First-principles data

Formula & Symmetry & Case & Functional & Remark & Result \\
\hline
wurtzite GaN & - & vacancy–Al defect pair ($\mathrm{Vac_{Ga}}$–$\mathrm{Al_{Ga}}$), charge -1, spin 1, about C1 symmetry, nucleus: Ga with 4 N at 1.93 to 1.98 Å, 1.93 Å from the atom with the most spin & HSE06 hybrid DFT & - & ⁶⁹Ga quadrupolar coupling constant C$_{Q}$ 16.8 MHz; quadrupolar asymmetry parameter η$_{Q}$ 0.16; Voronoi spin population of the atom -0.006 electrons; s-projected spin magnetization within the atom's PAW sphere -0.005 electrons; atomic p spin population ρ$_{p}$ (PAW sphere) -0.011 electrons; d contribution to the site's PAW-sphere spin magnetisation 0.008 electrons \\
InGaZnO$_{4}$ & No. 10 & Zn-on-Ga antisite defect ($\mathrm{Zn_{Ga}}$), Ga and Zn ordered in rows, charge +1, spin 1, about Cs symmetry, nucleus: Ga with 5 O at 1.85 to 2.15 Å, 1.93 Å from the atom with the most spin, mean of 2 alike & DD-PBE0 on HSE06 geometries & the sign means little, as η is near 1 & ⁶⁹Ga quadrupolar coupling constant C$_{Q}$ 18.4 MHz \\